DFT results

r2SCAN+rVV10 gives a surface O atom (bonded to 2 Hf, and to Al of the adsorbate; 0.2 Å below the adsorbate-free surface's top heavy atom) beside intact adsorbed AlCl3 on hydroxylated (001) surface of monoclinic HfO₂ with 7.6 bridging OH groups per nm² (areal coverage of 0.95 per square nanometer) (remark: at best metastable, as a reacted form is lower) a r(O-Hf) of 2.10 Å and an oxygen–aluminum bond distance to the adsorbate of 1.76 Å.